With r²SCAN+rVV10, we obtain for Mg3H4O [R-3m] a shear modulus of 31 GPa and a Young's modulus of 73 GPa. With r²SCAN, we obtain for Sc₅As₄Se [Immm] a shear modulus of 63 GPa and a Young's modulus of 154 GPa. Calculations on LiZrPdIn [F4̄3m] with r²SCAN yield a shear modulus of 63 GPa and a Young's modulus of 159 GPa. Calculations on Hf3B2N2 [R-3m] with r²SCAN yield a shear modulus of 201 GPa and a Young's modulus of 482 GPa. Calculations on ScGaO₃ [C2/m] with r²SCAN yield a shear modulus of 71 GPa and a Young's modulus of 185 GPa. With r²SCAN+rVV10, we obtain for Tl₂SrSb₄Si₄O₂₀ [Pc] a shear modulus of 55 GPa and a Young's modulus of 136 GPa. With r²SCAN+rVV10, we obtain for rock-salt MgSe [Fm3̄m] a shear modulus of 48 GPa and a Young's modulus of 116 GPa. With r²SCAN+rVV10, we obtain for LiCoGa₂ [Fm3̄m] a shear modulus of 58 GPa and a Young's modulus of 149 GPa. Calculations on KSrBiTeO₆ [P2₁] with r²SCAN yield a shear modulus of 46 GPa and a Young's modulus of 121 GPa. With r²SCAN, we obtain for Ba₂TiO₄ [Fmm2] a shear modulus of 47 GPa and a Young's modulus of 122 GPa. With r²SCAN, we obtain for Mo5Ge3 [I4/mcm] a shear modulus of 106 GPa and a Young's modulus of 276 GPa. Calculations on TiPtSi [F-43m] with r²SCAN yield a shear modulus of 78 GPa and a Young's modulus of 203 GPa.